First-principles data

* initially bare NiAl(110), after adsorbing 13.0 N per nm², removal of one surface atom as Ni(g), 0.92 nm² cell: RPBE//r2SCAN+rVV10 (remark: not checked against measurements; a rebuilt layer, which a real surface needn't reach; an upper bound; its electronic state is in doubt; r2SCAN+rVV10's magnetism here may be an artefact) lowest removal energy found among the sites, with any ligands supplied by the surface 4.91 eV